First-principles data

PbGe (F-43m), neutral Ge vacancy, 32-atom cell, Ge-rich by DFT-LDA -> defect formation energy 1.0 eV
SiGe (C2/c), neutral germanium vacancy (V_Ge), 64-atom cell, Si-rich by optB88-vdW (remark: doubtful: it includes the strain energy of another functional's geometry) -> defect formation energy 2.5 eV